Computed values

According to r²SCAN, Sn substituting for C (site 3 of 3) in 6H-SiC (P63mc) (1 in 24) (remark: doubtful: the cell, or its vacuum, may be too small for this result) has an average distance from the dopant site to its 4 nearest neighbors of 2.376 angstrom. According to r²SCAN, Ga at the Sn position (Ga_Sn) in velikite (SnHgCu₂S₄) (1 out of 4) (remark: doubtful: two programs disagree under PBEsol) has an average distance from the dopant site to its 4 nearest neighbors of 2.299 angstrom.